1. polar Pca2₁ Hf0.5Zr0.5O2 containing Ba on 6.25% of cation sites together with compensating O-site vacancies on 3.12% of O sites, (111) layer strained biaxially by -2%, random alloy modelled by a single Hf15Zr15Ba2O62 SQS, no domain walls, long axis as 1 and polarization direction as 3, fluorite taken as the nonpolar reference: r²SCAN (remark: not checked against measurements) piezoelectric constant e33 -2.14 C/m², piezoelectric constant e31 -1.45 C/m², piezoelectric constant e32 -2.53 C/m², piezoelectric constant e15 -0.32 C/m², piezoelectric constant e24 0.56 C/m²
2. o-hafnium dioxide (Pca2_1, #29), oxygen interstitial (O(i)), ground-state configuration in each charge state: r²SCAN (remark: not checked against measurements) relaxation volume (charge -2, Fermi level at the valence band top) 7.8 Å³, relaxation volume (charge -2, Fermi level at the conduction band bottom) 4.3 Å³, slope of the formation energy with tensile biaxial strain in the (001) plane (charge -2, Fermi level at the valence band top) -18 meV/%, slope of the formation energy with tensile strain under uniaxial stress along [100] (charge -2, Fermi level at the valence band top) 30 meV/%
3. amorphous In-Zn oxide (In:Zn = 5:1), O atom (bonded to 3 In and 1 Zn at 2.01 to 2.27 Å), defect-free, quenched sample 2: r²SCAN (remark: such values missed their lab check; a learned potential made the glass) quadrupole coupling C_Q of ¹⁷O 5.21 MHz, field-gradient asymmetry η 0.18
4. Nb substituting for Zr in free-standing monolayer 1T-ZrSe2: r2SCAN+rVV10 (remark: not checked against measurements) formation energy when neutral (from bcc Nb and hcp Zr) 2.32 eV
5. nickelphosphide (trinickel phosphide), at the r2SCAN equilibrium geometry: HSE06 + Boltzmann transport with a constant mean free path (remark: not checked against measurements) transverse orbital magnetoresistance Δρ/ρ (averaged over three axes, with field times mean free path at 100 T nm) 2.7 %, transverse orbital magnetoresistance Δρ/ρ (averaged over three axes, with field times mean free path at 1000 T nm) 73 %, longitudinal orbital magnetoresistance Δρ/ρ (averaged over three axes, with field times mean free path at 100 T nm) 0.94 %, longitudinal orbital magnetoresistance Δρ/ρ (averaged over three axes, with field times mean free path at 1000 T nm) 22 %
6. the gas-phase dissociative ionization e⁻ + GeCl3(NiPr2) → GeCl3 + NiPr2⁺ (rearranged) + 2 e⁻: PBE0-D3(BJ)//ωB97X-D3(BJ) (remark: not checked against measurements) thermochemical threshold energy at 0 K 8.03 eV
7. bare Ir(111), reaction BuSH → SBu* + H* (by S-H scission; BuSH = butanethiol), 1.02 nm² cell: r2SCAN+rVV10 (remark: this method missed its lab check on barriers) activation barrier (from the adsorbed state) 0.27 eV, transition-state energy (relative to the separated reactants) -1.68 eV
8. B-doped wurtzite GaN with B on 8.33% of cation sites, (0001) film, biaxial strain ε = -2%, one Ga44B4N48 quasirandom cell, no domain walls: r2SCAN+rVV10 (remark: this method missed its lab check) piezoelectric constant d33,f of a clamped film (along its normal) 0.55 pm/V
9. superlattice of alternating rutile TiO2 and SiO2 layers in the (110) orientation, 2 and 1 cation planes in turn, stress-free, space group Cmmm, the ideal rutile cell's axes a ≤ b: LDA (remark: the same calculation in PBEsol on the r2SCAN+rVV10 structure missed its lab check; functionals give different space groups) optical permittivity along a 6.01, optical permittivity along b 6.01, optical permittivity along c 7.32
10. amorphous SiO2 film surface with an areal OH density of 4.1/nm², reaction Ru(dmbd)(CO)3 → Ru(dmbd)(CO)2* + CO (Ru(dmbd)(CO)3 = tricarbonyl(2,3-dimethylbutadiene)ruthenium) at a full inhibitor layer of (dimethylamino)trimethylsilane (bound by SiMe3(NMe2) + H* → SiC3H9* + C2H7N; 2.8 per nm²), less one molecule per cell,, lateral cell area: 1.45 nm²: r2SCAN+rVV10 (remark: not checked against measurements; a spectator ligand has slipped on or left its metal; one patch of a glass that a learned potential made; the slab has a lower form) reaction energy (from the separated reactants to the separated products) 1.92 eV
11. the reaction AlH2I* → AlHI* + H* on Al/Co-terminated CoAl(110): harmonic transition-state theory on RPBE//rev-vdW-DF2 log10 of the forward rate constant in s⁻¹ (200 °C) 13.0, log10 of the forward rate constant in s⁻¹ (300 °C) 13.0, log10 of the forward rate constant in s⁻¹ (400 °C) 13.0, log10 of the backward rate constant in s⁻¹ (300 °C, per site at unit coverages) 11.6, log10 of the reaction probability per collision from the gas (300 °C) 0.0
12. Cl⁻ formation from gaseous AsFCl2 by electron-induced ion-pair dissociation, leaving AsFCl⁺: ωB97M-V//ωB97X-D3(BJ) (remark: not checked against measurements) thermochemical threshold energy at 0 K 8.50 eV